Relaxed structures from a DFT study of interstitial Zr at the 90° Shockley partial in Si (Fd-3m)

They can include metastable forms and reference structures, such as a clean host or a free molecule. Learned potentials proposed many of the starting structures, and made any amorphous part.

The defect in the dipole's cell (Si576Zr, charge +2), relaxed in r2SCAN:
577
Lattice="18.8433 -18.9121 -0.0004 21.0148 18.9121 -0.0003 0 0 15.3992" pbc="T T T"
Si 16.46 -12.988 0.044
Si 23.084 -12.989 0.046
Si 18.676 -12.2 0.039
Si 25.256 -12.155 0.04
Si 11.938 -9.818 0.029
Si 18.641 -9.841 -0.001
Si 7.475 -6.645 0.05
Si 9.707 -5.782 0.046
Si 30.662 3.593 0.039
Si 30.719 5.958 0.03
Si 32.985 6.701 0.042
Si 26.248 9.073 0.001
Si 28.488 9.87 0.031
Si 15.188 12.139 0.03
Si 21.759 12.21 0.035
Si 17.357 12.979 0.035
Si 23.971 13.002 0.045
Si 21.008 -16.151 0.098
Si 16.573 -15.346 0.083
Si 9.697 -3.367 0.068
Si 31.93 -3.243 0.065
Si 5.071 -2.745 0.105
Zr 30.509 1.013 0.05
Si 35.381 2.747 0.092
Si 8.643 2.897 0.13
Si 4.341 3.57 0.101
Si 17.27 15.329 0.085
Si 23.876 15.36 0.087
Si 19.438 16.154 0.09
Si 31.855 -0.997 0.176
Si 37.976 -0.399 0.178
Si 2.484 0.405 0.186
Si 35.722 0.395 0.229
Si 4.74 -0.391 0.257
Si 9.088 0.619 0.532
Si 11.357 0.626 1.425
Si 29.019 -0.466 1.713
Si 15.739 -0.398 1.694
Si 26.483 -3.554 1.842
Si 13.149 -3.472 1.825
Si 19.895 -3.548 1.835
Si 28.704 -2.807 1.844
Si 15.45 -2.743 1.823
Si 22.131 -2.741 1.833
Si 22.378 -0.39 1.773
Si 18 0.39 1.761
Si 24.627 0.421 1.759
Si 18.276 2.738 1.82
Si 24.921 2.766 1.848
Si 11.771 2.908 1.786
Si 20.509 3.549 1.836
Si 13.986 3.591 1.806
Si 14.05 5.929 1.845
Si 15.29 -9.844 1.928
Si 21.952 -9.839 1.922
Si 28.518 -9.805 1.872
Si 17.524 -9.061 1.918
Si 24.15 -9.028 1.914
Si 30.738 -6.801 1.871
Si 17.557 -6.696 1.879
Si 24.177 -6.68 1.879
Si 13.087 -5.851 1.88
Si 19.791 -5.907 1.873
Si 26.388 -5.903 1.862
Si 27.202 3.527 1.894
Si 20.624 5.907 1.871
Si 27.312 5.899 1.892
Si 16.259 6.688 1.868
Si 22.853 6.706 1.883
Si 9.683 6.792 1.864
Si 16.288 9.028 1.907
Si 22.895 9.067 1.919
Si 11.902 9.796 1.869
Si 18.48 9.842 1.917
Si 25.124 9.856 1.932
Si 17.701 -16.145 2.018
Si 19.897 -15.346 2.015
Si 13.079 -13.028 1.977
Si 19.789 -12.991 1.97
Si 15.314 -12.22 1.962
Si 21.987 -12.194 1.964
Si 10.815 -9.015 1.96
Si 10.829 -6.612 1.96
Si 32.938 -6.061 1.985
Si 6.319 -5.881 1.981
Si 6.248 -3.509 2.018
Si 35.011 -2.777 2.013
Si 8.468 -2.646 2.029
Si 31.928 2.648 2.025
Si 5.436 2.768 2.036
Si 34.177 3.501 1.987
Si 7.564 3.659 2.042
Si 7.504 5.99 1.971
Si 29.573 6.658 1.981
Si 29.604 9.06 1.961
Si 18.452 12.195 1.959
Si 25.107 12.225 1.966
Si 20.646 12.997 1.966
Si 20.546 15.352 2.01
Si 22.739 16.151 2.019
Si 32.923 -3.744 2.091
Si 1.419 -0.402 2.106
Si 34.547 -0.437 2.112
Si 39.028 0.409 2.098
Si 5.805 0.422 2.207
Si 32.179 0.253 2.265
Si 8.085 -0.31 2.392
Si 12.373 -0.305 3.42
Si 14.666 0.402 3.596
Si 27.829 0.362 3.556
Si 25.408 -2.753 3.749
Si 12.027 -2.646 3.742
Si 19.069 -0.407 3.695
Si 25.614 -0.402 3.694
Si 21.317 0.408 3.711
Si 14.992 2.746 3.723
Si 10.769 3.755 3.737
Si 18.635 -9.847 3.848
Si 25.224 -9.827 3.843
Si 14.168 -9.051 3.848
Si 20.85 -9.055 3.841
Si 27.42 -9.056 3.799
Si 14.197 -6.669 3.809
Si 20.879 -6.698 3.803
Si 27.423 -6.737 3.786
Si 29.642 -6.068 3.784
Si 16.452 -5.905 3.799
Si 23.092 -5.895 3.798
Si 29.652 -3.764 3.766
Si 16.549 -3.543 3.755
Si 23.19 -3.543 3.762
Si 18.811 -2.757 3.757
Si 28.333 2.674 3.789
Si 21.584 2.759 3.763
Si 17.214 3.53 3.75
Si 23.835 3.56 3.78
Si 17.322 5.885 3.789
Si 23.957 5.921 3.806
Si 10.776 6.059 3.777
Si 12.995 6.733 3.776
Si 19.534 6.693 3.801
Si 26.207 6.698 3.828
Si 13.001 9.052 3.797
Si 19.573 9.051 3.838
Si 15.207 9.797 3.844
Si 21.785 9.85 3.849
Si 21.007 -16.152 3.948
Si 16.543 -15.357 3.925
Si 16.45 -12.997 3.893
Si 23.082 -12.992 3.895
Si 18.667 -12.207 3.887
Si 25.254 -12.16 3.889
Si 11.927 -9.849 3.879
Si 7.476 -6.645 3.901
Si 9.708 -5.782 3.897
Si 9.699 -3.367 3.917
Si 35.34 2.742 3.939
Si 30.684 3.362 3.922
Si 30.71 5.79 3.891
Si 32.942 6.66 3.897
Si 26.249 9.075 3.855
Si 28.489 9.871 3.888
Si 15.191 12.122 3.902
Si 21.758 12.209 3.886
Si 17.349 12.99 3.885
Si 23.971 13.001 3.896
Si 17.258 15.346 3.939
Si 23.876 15.359 3.937
Si 19.429 16.157 3.938
Si 31.777 -2.909 3.967
Si 5.071 -2.746 3.956
Si 37.913 -0.403 3.998
Si 2.484 0.404 4.035
Si 35.628 0.383 4.041
Si 8.643 2.896 3.979
Si 4.34 3.568 3.95
Si 4.741 -0.392 4.108
Si 31.265 -0.631 4.314
Si 9.091 0.619 4.381
Si 29.009 -0.62 5.292
Si 11.358 0.626 5.275
Si 15.739 -0.399 5.548
Si 22.362 -0.388 5.647
Si 18.001 0.387 5.617
Si 24.596 0.421 5.626
Si 11.771 2.908 5.636
Si 28.519 -9.801 5.721
Si 30.74 -6.795 5.719
Si 17.558 -6.695 5.729
Si 24.16 -6.7 5.726
Si 13.087 -5.855 5.729
Si 19.791 -5.905 5.724
Si 26.365 -5.933 5.706
Si 26.421 -3.597 5.677
Si 13.149 -3.474 5.676
Si 19.895 -3.548 5.688
Si 28.632 -2.905 5.654
Si 15.45 -2.744 5.674
Si 22.129 -2.741 5.685
Si 18.276 2.734 5.673
Si 24.941 2.761 5.696
Si 20.506 3.547 5.693
Si 27.236 3.515 5.713
Si 13.985 3.592 5.656
Si 14.049 5.93 5.697
Si 20.625 5.905 5.723
Si 27.322 5.886 5.746
Si 16.258 6.684 5.721
Si 22.855 6.704 5.737
Si 9.684 6.796 5.713
Si 11.903 9.802 5.72
Si 13.088 -13.019 5.824
Si 19.782 -12.996 5.818
Si 15.316 -12.211 5.811
Si 21.981 -12.201 5.813
Si 15.293 -9.84 5.777
Si 21.944 -9.848 5.771
Si 17.525 -9.057 5.768
Si 10.814 -9.023 5.806
Si 24.14 -9.042 5.763
Si 10.829 -6.618 5.808
Si 32.921 -5.998 5.808
Si 6.321 -5.881 5.831
Si 7.506 5.992 5.82
Si 29.587 6.631 5.807
Si 16.288 9.024 5.763
Si 29.61 9.038 5.805
Si 22.897 9.066 5.77
Si 18.478 9.846 5.766
Si 25.126 9.856 5.785
Si 18.448 12.2 5.805
Si 25.11 12.225 5.816
Si 20.643 13.001 5.814
Si 17.685 -16.147 5.859
Si 19.885 -15.351 5.86
Si 32.872 -3.665 5.873
Si 6.25 -3.51 5.867
Si 34.996 -2.767 5.867
Si 8.47 -2.646 5.878
Si 1.397 -0.401 5.94
Si 38.992 0.405 5.923
Si 31.949 2.652 5.865
Si 5.437 2.769 5.885
Si 34.17 3.521 5.852
Si 7.565 3.661 5.891
Si 20.542 15.357 5.857
Si 22.736 16.154 5.866
Si 34.6 -0.425 6.009
Si 5.811 0.424 6.053
Si 8.089 -0.31 6.24
Si 32.314 0.309 6.16
Si 12.371 -0.306 7.271
Si 28.034 0.32 7.312
Si 14.664 0.401 7.447
Si 25.742 -0.397 7.479
Si 27.421 -9.053 7.648
Si 27.424 -6.734 7.634
Si 29.642 -6.056 7.63
Si 16.454 -5.904 7.649
Si 23.099 -5.89 7.647
Si 29.65 -3.751 7.598
Si 16.551 -3.542 7.607
Si 23.2 -3.534 7.612
Si 18.813 -2.756 7.611
Si 25.42 -2.74 7.593
Si 12.026 -2.648 7.592
Si 19.067 -0.405 7.558
Si 21.314 0.408 7.578
Si 14.988 2.745 7.574
Si 28.384 2.663 7.604
Si 21.594 2.758 7.615
Si 17.211 3.524 7.599
Si 23.851 3.557 7.625
Si 10.769 3.757 7.587
Si 17.324 5.875 7.636
Si 10.776 6.062 7.627
Si 12.994 6.737 7.627
Si 19.534 6.693 7.649
Si 13 9.058 7.648
Si 16.456 -12.988 7.74
Si 23.081 -12.992 7.744
Si 18.672 -12.202 7.737
Si 25.254 -12.159 7.739
Si 11.931 -9.845 7.728
Si 18.638 -9.842 7.698
Si 25.224 -9.826 7.692
Si 20.854 -9.05 7.691
Si 14.17 -9.047 7.698
Si 7.478 -6.651 7.749
Si 14.199 -6.667 7.659
Si 20.884 -6.693 7.653
Si 9.708 -5.785 7.745
Si 30.717 5.802 7.738
Si 23.961 5.918 7.658
Si 26.213 6.693 7.673
Si 32.948 6.668 7.742
Si 19.574 9.05 7.683
Si 26.252 9.07 7.705
Si 15.2 9.821 7.683
Si 21.785 9.851 7.696
Si 28.493 9.861 7.73
Si 15.176 12.156 7.724
Si 21.761 12.21 7.731
Si 17.347 12.992 7.733
Si 23.973 13.004 7.742
Si 21.003 -16.151 7.792
Si 16.554 -15.348 7.778
Si 9.698 -3.369 7.767
Si 31.782 -2.899 7.803
Si 5.073 -2.744 7.801
Si 35.357 2.756 7.786
Si 8.643 2.898 7.829
Si 30.714 3.387 7.753
Si 4.337 3.568 7.798
Si 17.254 15.345 7.781
Si 23.879 15.362 7.781
Si 19.427 16.158 7.787
Si 4.74 -0.389 7.947
Si 37.945 -0.398 7.862
Si 2.483 0.406 7.867
Si 35.684 0.399 7.903
Si 31.324 -0.62 8.161
Si 9.088 0.62 8.232
Si 11.356 0.626 9.125
Si 29.082 -0.611 9.157
Si 15.736 -0.399 9.4
Si 24.694 0.405 9.44
Si 26.439 -3.584 9.521
Si 13.149 -3.473 9.526
Si 19.905 -3.543 9.539
Si 28.653 -2.892 9.498
Si 15.449 -2.744 9.525
Si 22.143 -2.737 9.536
Si 22.425 -0.389 9.481
Si 17.996 0.389 9.472
Si 18.274 2.736 9.523
Si 24.966 2.752 9.536
Si 11.769 2.908 9.486
Si 20.505 3.55 9.536
Si 27.263 3.492 9.536
Si 13.983 3.593 9.507
Si 14.048 5.931 9.547
Si 15.298 -9.834 9.626
Si 21.949 -9.843 9.62
Si 28.519 -9.798 9.571
Si 17.53 -9.053 9.618
Si 24.145 -9.037 9.612
Si 30.736 -6.783 9.569
Si 17.563 -6.69 9.579
Si 24.167 -6.693 9.575
Si 13.087 -5.853 9.579
Si 19.797 -5.901 9.574
Si 26.374 -5.923 9.555
Si 20.623 5.907 9.572
Si 27.334 5.873 9.586
Si 16.259 6.681 9.56
Si 22.853 6.707 9.583
Si 9.683 6.797 9.564
Si 16.291 9.019 9.59
Si 22.896 9.069 9.618
Si 11.901 9.811 9.572
Si 18.481 9.841 9.61
Si 25.124 9.861 9.629
Si 18.457 12.194 9.644
Si 17.698 -16.14 9.708
Si 19.895 -15.345 9.712
Si 13.096 -13.009 9.669
Si 19.789 -12.991 9.666
Si 15.324 -12.204 9.66
Si 21.987 -12.196 9.663
Si 10.816 -9.02 9.654
Si 10.829 -6.615 9.658
Si 32.923 -6 9.653
Si 6.319 -5.879 9.676
Si 32.874 -3.666 9.707
Si 6.248 -3.508 9.714
Si 35.002 -2.769 9.714
Si 8.468 -2.645 9.727
Si 31.964 2.666 9.7
Si 5.434 2.77 9.733
Si 34.184 3.532 9.7
Si 7.563 3.661 9.741
Si 7.505 5.993 9.67
Si 29.592 6.636 9.65
Si 29.611 9.042 9.655
Si 25.107 12.229 9.664
Si 20.65 12.998 9.659
Si 20.554 15.352 9.696
Si 22.746 16.154 9.711
Si 1.431 -0.398 9.787
Si 39.048 0.417 9.761
Si 34.642 -0.422 9.858
Si 5.801 0.423 9.901
Si 32.363 0.326 9.988
Si 8.082 -0.309 10.089
Si 12.368 -0.305 11.121
Si 28.103 0.319 11.199
Si 25.794 -0.399 11.337
Si 14.659 0.403 11.296
Si 25.444 -2.739 11.447
Si 12.025 -2.646 11.441
Si 19.085 -0.405 11.399
Si 21.344 0.406 11.406
Si 14.989 2.746 11.423
Si 17.211 3.533 11.449
Si 10.767 3.756 11.436
Si 18.644 -9.837 11.547
Si 25.227 -9.821 11.542
Si 14.175 -9.043 11.547
Si 20.859 -9.046 11.541
Si 27.424 -9.047 11.499
Si 14.201 -6.663 11.508
Si 20.891 -6.688 11.503
Si 27.429 -6.725 11.485
Si 29.645 -6.039 11.488
Si 16.457 -5.901 11.498
Si 23.107 -5.884 11.497
Si 29.649 -3.727 11.457
Si 16.554 -3.539 11.456
Si 23.216 -3.528 11.463
Si 18.818 -2.754 11.459
Si 28.399 2.669 11.45
Si 21.592 2.758 11.455
Si 23.846 3.554 11.452
Si 17.32 5.887 11.486
Si 23.96 5.917 11.501
Si 10.775 6.06 11.476
Si 12.992 6.739 11.476
Si 19.532 6.696 11.499
Si 26.21 6.696 11.503
Si 12.998 9.06 11.497
Si 19.572 9.052 11.534
Si 26.249 9.074 11.547
Si 15.211 9.789 11.517
Si 21.784 9.852 11.546
Si 15.203 12.11 11.538
Si 21.008 -16.15 11.644
Si 16.567 -15.341 11.631
Si 16.465 -12.982 11.588
Si 23.083 -12.989 11.595
Si 18.68 -12.197 11.586
Si 25.256 -12.156 11.589
Si 11.935 -9.837 11.577
Si 7.475 -6.642 11.596
Si 9.707 -5.781 11.593
Si 9.696 -3.366 11.616
Si 35.371 2.762 11.63
Si 30.726 3.396 11.588
Si 4.341 3.57 11.649
Si 30.727 5.815 11.585
Si 32.958 6.676 11.589
Si 28.488 9.875 11.57
Si 21.759 12.211 11.582
Si 17.362 12.977 11.574
Si 23.971 13.004 11.594
Si 17.284 15.329 11.608
Si 23.877 15.362 11.634
Si 19.45 16.154 11.626
Si 31.798 -2.917 11.651
Si 5.072 -2.745 11.653
Si 38.01 -0.397 11.689
Si 2.484 0.406 11.73
Si 35.781 0.417 11.705
Si 8.641 2.897 11.679
Si 4.74 -0.39 11.804
Si 31.411 -0.616 11.981
Si 9.084 0.62 12.081
Si 11.353 0.626 12.975
Si 29.172 -0.572 13.085
Si 15.739 -0.398 13.243
Si 22.421 -0.389 13.329
Si 18.001 0.391 13.309
Si 24.693 0.411 13.271
Si 11.769 2.907 13.335
Si 27.215 3.521 13.335
Si 28.519 -9.798 13.421
Si 30.739 -6.777 13.422
Si 17.564 -6.688 13.428
Si 24.176 -6.684 13.427
Si 13.088 -5.85 13.428
Si 19.799 -5.9 13.423
Si 26.386 -5.911 13.409
Si 26.466 -3.567 13.381
Si 13.149 -3.471 13.374
Si 19.907 -3.542 13.387
Si 28.686 -2.855 13.382
Si 15.45 -2.742 13.372
Si 22.147 -2.737 13.383
Si 18.277 2.739 13.369
Si 24.937 2.76 13.374
Si 20.51 3.55 13.383
Si 13.983 3.592 13.355
Si 14.048 5.93 13.394
Si 20.624 5.908 13.419
Si 27.316 5.896 13.428
Si 16.257 6.69 13.417
Si 22.854 6.705 13.429
Si 9.684 6.797 13.414
Si 11.9 9.813 13.424
Si 13.107 -12.995 13.517
Si 19.79 -12.99 13.518
Si 15.336 -12.199 13.51
Si 21.988 -12.194 13.514
Si 15.301 -9.829 13.476
Si 21.952 -9.839 13.471
Si 17.534 -9.05 13.468
Si 10.817 -9.013 13.501
Si 24.15 -9.03 13.463
Si 10.829 -6.61 13.507
Si 32.959 -6.085 13.466
Si 6.318 -5.88 13.528
Si 32.961 -3.776 13.471
Si 35.051 -2.802 13.545
Si 32.001 2.691 13.527
Si 7.505 5.993 13.521
Si 29.573 6.669 13.47
Si 16.287 9.03 13.452
Si 22.895 9.067 13.467
Si 29.604 9.068 13.497
Si 18.481 9.842 13.464
Si 25.124 9.857 13.478
Si 18.453 12.195 13.501
Si 25.107 12.226 13.514
Si 20.647 12.999 13.513
Si 17.702 -16.143 13.561
Si 19.898 -15.346 13.562
Si 6.247 -3.509 13.567
Si 8.468 -2.646 13.577
Si 39.029 0.41 13.636
Si 5.436 2.77 13.585
Si 34.223 3.546 13.567
Si 7.564 3.662 13.592
Si 20.548 15.354 13.555
Si 22.741 16.153 13.567
Si 1.42 -0.399 13.651
Si 34.82 -0.438 13.66
Si 32.618 0.337 13.673
Si 5.804 0.423 13.755
Si 8.084 -0.31 13.941
Si 12.37 -0.305 14.969
Si 14.664 0.403 15.143
Si 27.95 0.359 15.082
Si 19.073 -0.403 15.24
Si 25.688 -0.418 15.219
Si 21.325 0.41 15.246
Si 27.431 -6.724 15.339
Si 29.647 -6.03 15.346
Si 16.457 -5.9 15.347
Si 23.104 -5.89 15.348
Si 29.668 -3.707 15.332
Si 16.553 -3.538 15.303
Si 23.203 -3.536 15.316
Si 18.814 -2.753 15.305
Si 25.438 -2.765 15.307
Si 12.026 -2.646 15.291
Si 14.99 2.746 15.271
Si 21.592 2.76 15.306
Si 28.244 2.779 15.309
Si 17.213 3.531 15.297
Si 23.848 3.559 15.311
Si 10.769 3.755 15.286
Si 17.322 5.885 15.337
Si 10.776 6.06 15.326
Si 12.995 6.734 15.324
Si 19.534 6.694 15.349
Si 13.002 9.054 15.344
Si 25.228 -9.82 15.393
Si 14.18 -9.036 15.397
Si 20.857 -9.049 15.391
Si 27.426 -9.047 15.35
Si 14.202 -6.658 15.358
Si 20.887 -6.692 15.354
Si 23.956 5.92 15.351
Si 26.206 6.695 15.363
Si 19.572 9.052 15.386
Si 15.206 9.809 15.385
Si 21.785 9.851 15.396
